DFT results

Q: What does r²SCAN give for cubic Na$_2$MoO$_4$ (Fd$\bar{3}$m)?
A: The G is 33 GPa and the E is 85 GPa.

Q: What does r²SCAN give for orthorhombic NaScSnO$_4$ (Pmc2$_1$)?
A: The bulk elastic modulus is 128 GPa.

Task: estimate the r²SCAN result for PdGa2 (Fm-3m).
Answer: density ρ 7.87 g/cm^3, signed distance to the hull of all other phases (positive above) 20 meV atom⁻¹, E$_{coh}$ per atom 3.69 eV per atom and total DOS at the Fermi energy 0.35 per eV per atom

Task: estimate the r²SCAN+rVV10 result for the (211) surface plane of tetragonal CoGa$_2$ (P4/mmm) (no spin).
Answer: work function φ 4.67 eV

Q: What does AFQMC on the volume (with the RPA's size correction and r²SCAN's curve) give for beta-GaAlO$_3$?
A: The B$_0$ (AFQMC) is 185 GPa and the AFQMC atomic volume is 9.90 Å^3/atom.

Q: What does r²SCAN give for the (100) surface of SrNiPdBi2 (P21/m) (no spin)?
A: The γ$_{surf}$ is 0.61 J m⁻².

Q: What does PBEsol give for the (310) surface plane of cubic Cr$_3$Si (Pm$\bar{3}$n) (no spin)?
A: The γ$_{surf}$ is 3.42 J m⁻².

Task: estimate the r²SCAN result for rhombohedral Ti$_2$CN (R$\bar{3}$m).
Answer: density ρ 5.16 g/cm^3, signed distance to the hull of all other phases (positive above) 8 meV atom⁻¹, E$_{coh}$ per atom 6.94 eV per atom and total DOS at the Fermi energy 0.33 per eV per atom

Task: estimate the r²SCAN result for monoclinic SbB$_3$O$_6$ (C2).
Answer: magnetization M 0.00 μB per atom

Task: estimate the r²SCAN+U result for the (100) surface plane of triclinic Bi$_2$FeGaO$_6$ (P1).
Answer: γ$_{surf}$ 0.70 J m⁻²

Q: What does r²SCAN give for La11V4O26 (P-1) (remark: the magnetic order is undecided)?
A: The maximum magnetic moment on an individual atom is 0.36 Bohr magnetons, the magnetization is 0.02 T, the unsigned degree of spin polarisation at E$_F$ is 100 % and the min(E$_{non}$-FM) − E$_{FM}$ is 0.0 meV per magnetic atom.

Task: estimate the PBEsol+DMFT at 600 K with a fixed double counting, paramagnetic result for tetragonal MnGaGe (P4/nmm).
Answer: DMFT gap in the paramagnetic phase 0.0 eV, largest single-axis instantaneous local moment from dynamical mean-field theory 3.00 Bohr magnetons and long-time local moment from DMFT 2.55 Bohr magnetons

Q: What does r²SCAN+rVV10 give for rhombohedral ordered Hg$_{0.5}$Zn$_{0.5}$Se (R3m)?
A: The magnetization M is 0.00 μB per atom.

Task: estimate the r²SCAN+rVV10 result for tetragonal YAgTe$_2$ (P$\bar{4}$2$_1$m).
Answer: heat of formation -1.08 eV per atom

Task: estimate the PBEsol result for the (100) surface plane of orthorhombic Zr$_3$Cr$_2$Ga$_6$ (Pmmn).
Answer: γ$_{surf}$ 1.90 J m⁻²

Task: estimate the r²SCAN result for monoclinic K$_3$AlH$_6$ (P2$_1$/c).
Answer: density ρ 1.65 g/cm^3, signed distance to the hull of all other phases (positive above) 11 meV atom⁻¹ and E$_{coh}$ per atom 2.32 eV per atom

Q: What does HSE06 give for Cs2Hg3I8 (Cm)?
A: The calculated smallest valence-to-conduction band separation at the same k-point is 2.70 eV.

Q: What does r²SCAN give for rhombohedral DyAl$_3$ (R$\bar{3}$m)?
A: The density ρ is 5.27 g/cm^3, the signed distance to the hull of all other phases (positive above) is -21 meV atom⁻¹ and the total DOS at the Fermi energy is 0.29 per eV per atom.
Measurements on DyAl3 (phase not stated) find a density of 5.267 g/cm³ (X-ray density).

Task: estimate the a photovoltaic cell's simulation (drift-diffusion, with HSE06's gap and AMSET on r²SCAN's bands) result for orthorhombic BiSbSe$_3$ (Pnma).
Answer: PCE under solar illumination 5.71 %, J–V curve fill factor under solar irradiation 59 %, short-circuit current per unit incident power under solar illumination 350 mA/W and Voc (solar illumination) 0.28 V

Q: What does r²SCAN+rVV10 give for NaPrTe2 (R-3m)?
A: The heat of formation is -1.58 eV per atom.

Q: What does r²SCAN give for TlLa3O6 (Ia-3)?
A: The atomic volume is 17.6 Å^3/atom.

Q: What does r²SCAN0 give for rhombohedral Sr$_3$Ga$_2$O$_6$ (R$\bar{3}$)?
A: The atomic volume is 16.0 Å^3/atom.

Task: estimate the r²SCAN+rVV10 result for the (213) surface of Rb2AsCl5 (I4mm).
Answer: γ$_{surf}$ 0.19 J m⁻²

Q: What does r²SCAN give for trigonal Hf$_2$CoCuSn$_2$ (P3m1)?
A: The G is 72 GPa and the E is 182 GPa.